First-principles data

Mg-Ta co-doped wurtzite GaN with 25% Mg and 12.5% Ta on the cation sites, stress-free, one quasi-random Ga30Mg12Ta6N48 cell, uniform polarization reversal through the layered hexagonal structure by r²SCAN+rVV10 -> transition-state volume per cation 22.79 Å^3, c/a ratio in the transition-state geometry 1.312, calculated band-gap energy (at the transition state) 1.63 eV
AlN(10-10) passivated with one NH2 group on every outermost Al and one H atom on every outermost N, band of the symmetric N-H stretch of weakly hydrogen-bonded NH2 bonded to Al (6 modes per cell), 0.9 nm² cell by r²SCAN+rVV10 -> harmonic band position averaged over modes with intensities as weights 3439 cm-1, harmonic wavenumber ν̃ of the deuterated analogue (D instead of H) 2493 cm-1
amorphous InGaZnO4 generated with a cooling rate of 270 K/ps, In atom (bonded to 5 O; 3.73 Å from the defect) at an O vacancy holding two H (charge +2; as one H on metal and a hydroxyl; the missing O was bonded to 2 In and 1 Ga; nearest metals Ga at 1.8 Å, In at 2.4 Å, Zn at 2.9 Å, In at 3.0 Å and In at 3.7 Å) by HSE06 on r²SCAN geometries (remark: such values missed their lab check, which had only other elements; a learned potential made the glass) -> ¹¹⁵In C_Q 268 MHz
Σ7 (321)[-111] symmetric tilt grain boundary in rock-salt TiN by r2SCAN -> radius of the largest interstitial hole, to the nearest nucleus 1.97 angstrom